Calculated properties

- CsCl-type TiCo, +2% biaxial strain in the (110) plane: PET-OMat-S (machine-learned potential) strain-induced change in total energy 7.797 meV atom⁻¹, mean in-plane stress σ∥ (positive = tensile) 4.591 GPa
- Cs2PdH4 (P42/mnm), +3.6% uniaxial strain along [001]: optPBE-vdW strain-induced change in total energy 1.071 meV atom⁻¹, σ_uniaxial (tensile > 0) 0.451 GPa